DFT results

Compound	System	Theory	Remark	Result
amorphous SiO2 with 4.1 OH per nm²	reaction O-H* + (O)2GaEt* → (O)3Ga* + C2H6 (later ligand exchange; following O-H* + GaEt3 → O-GaEt2* + C2H6 and then O-H* + O-GaEt2* → (O)2GaEt* + C2H6; the grafted Ga is bonded to two O of the surface), 1.45 nm² cell	RPBE//r2SCAN+rVV10	not checked against measurements; may be largely strain; one patch of a glass that a learned potential made	ΔE_rxn (separated products) 0.71 eV; ΔEr to the adsorbed product state, prior to desorption 0.74 eV; ΔE_des of the gaseous product -0.02 eV
O*-assisted conversion of Rh(acac)2* to Rh(CH₃C(O)CHC(CH₂)O)(acac)* + OH* on Rh(211)	acac: acetylacetonate	rev-vdW-DF2	this method puts whole depositions too far uphill	reaction energy for separately adsorbed reactants and products -0.52 eV
bond scission of adsorbed SiH₃SiH that gives SiH₃* and SiH* on Si-terminated MoSi₂(112) with the tetragonal crystal structure	-	RPBE//rev-vdW-DF2	not checked against measurements; the surface itself rearranges	reaction energy for separately adsorbed reactants and products -0.35 eV
model native oxide of Cu: Cu₂O(100), bridging OH coverage 5.6 per nm²	reaction O-H* + HfI4 → O-HfI3* + HI, 1.43 nm² of surface per supercell	rev-vdW-DF2//r2SCAN+rVV10	not checked against measurements	ΔEr for forming the adsorbed products from the non-interacting reactants -0.75 eV; reaction energy between isolated reactants and isolated products -0.64 eV; E(separated products) − E(separated reactants), with the surface annealed -0.86 eV; gaseous product desorption energy 0.11 eV